First-principles data

## chd adsorbed on Ru(0001) precovered with 2.5 acac per nm², 1.59 nm² cell, acac: acetylacetonate, chd: 1,3-cyclohexadiene
RPBE//rev-vdW-DF2 results
remark: the same calculation in rev-vdW-DF2 missed its lab check on clean surfaces
adsorption energy (negative if bound): 0.65 eV

## Zr(NEtMe)4 adsorbed on bare GaN(10-10), coverage 0.55 per nm², intact
ωB97M-V//r2SCAN+rVV10 results
remark: not checked against measurements; partly dissociated, with a bond stretched by over 18%
adsorption energy (negative if bound): -5.02 eV

## OH on the α-cristobalite SiO2(101) facet with 4.9 NH2 moieties per nm², coverage 0.61 per nm², intact
rev-vdW-DF2//r2SCAN+rVV10 results
remark: not checked against measurements; the surface is metastable, as it has a lower form; at best metastable, as a reacted form is lower in r2SCAN+rVV10
adsorption energy (negative if bound): -0.72 eV

## N2O adsorbed on bare hexagonal La2O3(0001), coverage 0.83 per nm², intact
HSE06-D3//r2SCAN+rVV10 results
adsorption energy (negative if bound): -0.34 eV